Calculated properties

DFT-LDA run on TiAlSi (P6̄2m) finished: N(E) within ~0.2 eV of EF = 0.840 states/eV per atom
HSE12s run on MgYCu₃Ag (R3m) finished: N(E) within ~0.2 eV of EF = 0.367 states/eV per atom
HISS run on LaZnAl (P4/nmm) finished: N(E) within ~0.2 eV of EF = 0.630 states/eV per atom
LDA (VWN) run on ScAgCuMg (F4̄3m) finished: N(E) within ~0.2 eV of EF = 0.697 states/eV per atom, mean Fermi speed = 5.002 10⁵ m/s
WC run on Sc4As3Te (Cmmm) finished: N(E) within ~0.2 eV of EF = 0.292 states/eV per atom
HSE06 hybrid DFT run on W₄Si₃Ge (C2/m), on the lattice of Ti4Si3Ge (remark: doubtful: a control may not isolate what it is meant to, or may not be quite as described) finished: N(E) within ~0.2 eV of EF = 0.532 states/eV per atom
r²SCAN+rVV10 run on Hf₃Ru₂Pd (P4/mmm) finished: N(E) within ~0.2 eV of EF = 0.561 states/eV per atom
WC+SOC run on Y₄NiCu₃ (P4/mmm), on the lattice of Sc4NiCu3 finished: N(E) within ~0.2 eV of EF = 0.633 states/eV per atom
rMS-RPBEl run on HfZn3 (P63/mmc) finished: N(E) within ~0.2 eV of EF = 0.406 states/eV per atom
AM05 run on SrPtCuZn (R3m) finished: N(E) within ~0.2 eV of EF = 0.389 states/eV per atom, mean Fermi speed = 6.167 10⁵ m/s
MS-PBEl run on Zr₂CoSi₂ (C2/m), -0.8% uniaxial strain along [010] finished: N(E) within ~0.2 eV of EF = 0.686 states/eV per atom
mBEEF run on LaRuIrB₂ (I4̄m2) finished: N(E) within ~0.2 eV of EF = 0.243 states/eV per atom
HSE06 hybrid DFT run on In4Bi (P-3m1), -0.8% uniaxial strain along [1-100] finished: N(E) within ~0.2 eV of EF = 0.377 states/eV per atom, energy difference ΔE with respect to the unstrained lattice = 0.215 meV/atom, σ (uniaxial, tension positive) = -0.323 GPa
BLYP run on PbGeSi₈ (R3m) finished: N(E) within ~0.2 eV of EF = 0.104 states/eV per atom
r²SCAN-L run on Zr₂AlSb₃ (P4̄m2) finished: N(E) within ~0.2 eV of EF = 0.363 states/eV per atom
vdW-DF-cx run on LaGaSi (C2/m) finished: N(E) within ~0.2 eV of EF = 0.453 states/eV per atom
r2SCAN meta-GGA run on WTi3C4 (Pmm2) finished: N(E) within ~0.2 eV of EF = 0.701 states/eV per atom
DFT (PBEsol) run on HfW2N (Cmmm) finished: N(E) within ~0.2 eV of EF = 0.707 states/eV per atom, mean Fermi speed = 3.542 10⁵ m/s, direction-averaged ωp = 4.921 eV, orientation-averaged ρλ product = 9.838 10⁻¹⁶ Ω m²
DFT-LDA run on Ga₂At₃ (I4₁/amd), -1.5% biaxial strain in the (110) plane (remark: doubtful) finished: N(E) within ~0.2 eV of EF = 0.162 states/eV per atom
HSE06 hybrid DFT run on La3ZnIn2 (P4/mmm), +2.25% biaxial strain in the (001) plane, other dimensions held finished: N(E) within ~0.2 eV of EF = 0.609 states/eV per atom, energy difference ΔE with respect to the unstrained lattice = 9.964 meV/atom, average in-plane stress (σxx + σyy)/2 (tensile > 0) = 2.236 GPa
WC run on Sr₂CdSi (Amm2) finished: N(E) within ~0.2 eV of EF = 0.697 states/eV per atom, mean Fermi speed = 2.364 10⁵ m/s
DFT (PBEsol) run on LaRuRhAs₂ (I4̄m2) finished: N(E) within ~0.2 eV of EF = 0.558 states/eV per atom, arithmetic mean of the Voigt and Reuss shear moduli = 49.28 GPa, polycrystalline Young's modulus (Hill) = 129.1 GPa, C11 = 233.9 GPa, C12 = 102.5 GPa, C13 = 83.32 GPa
DFT (PBEsol) run on In₂AlNSb₂ (I4̄m2) finished: N(E) within ~0.2 eV of EF = 0.312 states/eV per atom
TASK run on LuPd₄In (F4̄3m) finished: N(E) within ~0.2 eV of EF = 0.455 states/eV per atom
LDA (VWN) run on HfTiPtSe₆ (P3m1) finished: N(E) within ~0.2 eV of EF = 0.221 states/eV per atom
r2SCAN meta-GGA run on Au3SbSeTe3 (R3m) finished: N(E) within ~0.2 eV of EF = 0.483 states/eV per atom
HSE12s run on Nb₂Pd (P4/nmm), at 2 GPa finished: N(E) within ~0.2 eV of EF = 0.678 states/eV per atom
DFT-LDA run on Ti2GaN (R3m) finished: N(E) within ~0.2 eV of EF = 0.479 states/eV per atom, mean Fermi speed = 3.201 10⁵ m/s
vdW-DF-cx run on Ti₂NiAg (P4/mmm), on the lattice of Sc2NiAg finished: N(E) within ~0.2 eV of EF = 1.624 states/eV per atom, mean Fermi speed = 1.873 10⁵ m/s, DOS spin polarization near EF = 32.91 %, largest single-site spin moment (m_max) = 0.669 μB
r2SCAN meta-GGA run on ZrRhNiZn (F4̄3m) finished: N(E) within ~0.2 eV of EF = 0.705 states/eV per atom, mean Fermi speed = 3.983 10⁵ m/s
r2SCAN meta-GGA run on Ti₂VSi₂Ge (Cmmm) finished: N(E) within ~0.2 eV of EF = 0.559 states/eV per atom
DFT (PBEsol) run on Cd₂InN (R3̄m) finished: N(E) within ~0.2 eV of EF = 0.405 states/eV per atom, mean Fermi speed = 5.174 10⁵ m/s, arithmetic mean of the Voigt and Reuss shear moduli = 26.58 GPa, polycrystalline Young's modulus (Hill) = 70.26 GPa, C11 = 101.8 GPa, C12 = 47.45 GPa